Simulation summary

Calculations on the band of the antisymmetric N-H stretch of weakly hydrogen-bonded NH2 bonded to Hf and Si (mixed with the N-H stretch of weakly hydrogen-bonded NH bonded to two Si; one mode per cell) at the reacting site after the step N-H* + Hf(NMe2)4 → N-Hf(NMe2)3* + HNMe2 on β-Si₃N₄(0001) functionalized with NH₂ at 6.0/nm² and NH at 6.0/nm² (simulation cell of 1.5 nm²) with DFT (PBEsol) (remark: the product may have lower forms) yield an average interatomic distance in the bonds that stretch of 1.027 Å.

Calculations on the band of the Si-O stretch of OH bonded to Si (mixed with the motion of the slab's own bonds; bend of OH bonded to Si; the higher in wavenumber of 2 such; 6 modes per cell) at the reacting site after the step Hf-O-H* + HfCl4 → Hf-O-HfCl3* + HCl (earlier: HfCl4 binds at O-H and loses Cl as HCl, then H2O replaces the grafted group's Cl with OH, releasing HCl (three times)) on hydroxylated α-cristobalite SiO₂(101) (single silanols, 4.9 OH/nm²) (simulation cell of 1.6 nm²) with DFT (PBEsol) (remark: the product may have lower forms) yield an average interatomic distance in the bonds that stretch of 1.627 Å.

Calculations on the band of the Al-O stretch of OH bonded to Al (5 modes per cell) on hydroxylated alpha-Al₂O₃ (11̄02) carrying 4.1 × 10¹⁴ terminal and 4.1 × 10¹⁴ bridging OH per cm² (simulation cell of 1.2 nm²) with rev-vdW-DF2 yield an average interatomic distance in the bonds that stretch of 1.806 Å.

With DFT (PBEsol), we obtain for the band of the Mo-O stretch of O bonded to C and three Mo (mixed with the skeletal bend at Mo bonded to 10 Mo and O; the lower in wavenumber of 2 such; one mode per cell) at the reacting site before the step OMe* → O* + CH3* (earlier: OMe is adsorbed alone) on pristine Mo(110) slab (simulation cell of 1.1 nm²) an average interatomic distance in the bonds that stretch of 2.202 Å.